Simulation summary

r²SCAN+rVV10 predicts that a shorted capacitor of polar (Pca21) Hf0.5Zr0.5O2 (001) between Ta-ended TaN(111) electrodes (8 cation planes thick, ordered alloy, rock-salt TaN strained to fit the film, abrupt single-domain model, polarization counted from cubic fluorite, with 1/2 F added for each outermost cation at its top interface, polarized toward the top interface, at the interface that the polarization points toward) (remark: not checked against measurements; an electrode reconstructed; the film reconstructed here) has a Hf(film)–Ta(electrode) contacts per unit interface area of 13.9 per nm², a d_min(Hf_film–Ta_electrode) of 2.96 Å, an average Hf(film)–Ta(electrode) contact distance of 3.49 Å, a Zr(film)–Ta(electrode) contacts per unit interface area of 12.6 per nm², a d_min(Zr_film–Ta_electrode) of 3.01 Å and an average Zr(film)–Ta(electrode) contact distance of 3.39 Å.